Simulation summary

According to TPSS, AgAl intermetallic (P6̄m2, No. 187) (+2% biaxial strain in the (0001) plane, other dimensions held) has a density of states within about 0.2 eV of the Fermi energy of 0.258 states/eV per atom, a mean carrier speed at the Fermi energy of 10.01 10⁵ m/s, an energy difference ΔE with respect to the unstrained lattice of 9.049 meV/atom and an average in-plane stress (tensile positive) of 4.058 GPa.
At the r2SCAN level, TiZrC₂ (titanium zirconium carbide) (R3̄m, No. 166) shows a density of states within about 0.2 eV of the Fermi energy of 0.132 states/eV per atom.
At the PBEsol level, Ti₂CrPt intermetallic (Fm3̄m, No. 225) (on the lattice of Ti2MoPt) (remark: doubtful) shows a density of states within about 0.2 eV of the Fermi energy of 0.356 states/eV per atom.
At the AM05 level, PtSn₄ intermetallic (Ccce, No. 68) (+0.75% biaxial strain in the (001) plane) shows a density of states within about 0.2 eV of the Fermi energy of 0.324 states/eV per atom, an energy difference ΔE with respect to the unstrained lattice of 0.899 meV/atom and an average in-plane stress (tensile positive) of 0.921 GPa.